Computed values

PdCu (space group #59) | HSE | S-wave velocity of the polycrystalline material: 2.129 km/s | θD from the mean sound velocity: 298.7 K
CsBH₂F₂ (space group #1) | SevenNet-l3i5 (machine-learned potential) | S-wave velocity of the polycrystalline material: 1.281 km/s | θD from the mean sound velocity: 161.0 K